We ran transition-state theory on rev-vdW-DF2//r²SCAN+rVV10 on the reaction WCl4* + H2 → WHCl3* + HCl on product surface of O-H* + WCl5 → O-WCl4* + HCl on methylated amorphous SiO2 (a model for SiOCH with 2.8 Si-CH3 and 1.4 OH per square nanometer) (lateral cell area 1.45 nm², under 10 Pa of gas) (remark: not checked against measurements; one patch of a glass that a learned potential made; the reference surface relaxed to a lower form; the slab may have a lower form) and found that its log10 of net reaction events per site per second at 150 °C, disregarding competing reactions is -9.5, its log10 of net reaction events per site per second at 250 °C, disregarding competing reactions is -7.2, its log10 of net reaction events per site per second at 350 °C, disregarding competing reactions is -5.7 and its log10 of net reaction events per site per second at 450 °C, disregarding competing reactions is -4.5.